{"compound": "Ca2BiSbO6", "space_group": "R3", "method": "r2SCAN shifted to the HSE06 gap", "refractive index n (λ → ∞)": 2.07, "high-frequency dielectric constant": 4.28, "589 nm refractive index": 2.14, "double refraction at long wavelengths": 0.026, "refractive-index anisotropy at 589 nm": 0.022, "Abbe number V_d": 20}
{"compound": "KLiInBr3", "space_group": "P21/m", "method": "r2SCAN+rVV10 shifted to the HSE06 gap", "refractive index n (λ → ∞)": 1.84, "high-frequency dielectric constant": 3.39, "589 nm refractive index": 1.91, "double refraction at long wavelengths": 0.045, "refractive-index anisotropy at 589 nm": 0.054, "Abbe number V_d": 17}
{"compound": "strontium selenite", "space_group": "P1", "method": "r2SCAN shifted to the HSE06 gap", "refractive index n (λ → ∞)": 1.64, "high-frequency dielectric constant": 2.70, "589 nm refractive index": 1.66, "double refraction at long wavelengths": 0.056, "refractive-index anisotropy at 589 nm": 0.060, "Abbe number V_d": 43}
{"compound": "HgCrIO6", "space_group": "P312", "method": "r2SCAN shifted to the HSE06 gap", "refractive index n (λ → ∞)": 2.15, "high-frequency dielectric constant": 4.64, "589 nm refractive index": 2.27, "double refraction at long wavelengths": 0.139, "refractive-index anisotropy at 589 nm": 0.203, "direct absorption edge (α = 1 μm⁻¹) [eV]": 2.41}